Q: What does PET-MAD-S 1.6 (machine-learned potential) give for ordered Ge$_{0.625}$Si$_{0.375}$ in Cm (ε$_{biax}$ = +3% in the (001) plane, all other strains zero)?
A: The energy relative to the unstrained cell is 20.46 meV/atom and the mean in-plane stress, positive in tension is 4.673 GPa.

Q: What does rSCAN give for SrNi$_2$Ge$_2$ in I4/mmm?
A: The density of states within about 0.2 eV of the Fermi level is 0.595 states/eV per atom.

Q: What does rev-vdW-DF2 give for HfTaNbSe$_6$ in P3m1?
A: The computed band gap is 0.0 eV.

Q: What does optB88-vdW give for SrPbNb2O6 in P4/mmm (+3% biaxial strain in the (001) plane)?
A: The volume is 14 Å³/atom.

Task: estimate the MACE-MPA-0 (machine-learned potential) result for LaScAl2O6 in Imm2 (at 3 GPa).
Answer: volume 10 Å³/atom

Q: What does DFT-PBEsol give for FeS in P6$_3$/mmc?
A: The density of states within about 0.2 eV of the Fermi level is 1.000 states/eV per atom and the mean Fermi velocity is 2.795 10⁵ m/s.

Task: estimate the HSE06@PBE result for ordered Cd$_{0.5}$Zn$_{0.5}$S in R3m (-1.6% strain applied along the [0001] axis).
Answer: computed band gap 2.4 eV

Task: estimate the DFT (LDA) result for ScGe$_2$SbTe$_5$ in P3m1.
Answer: volume 28 Å³/atom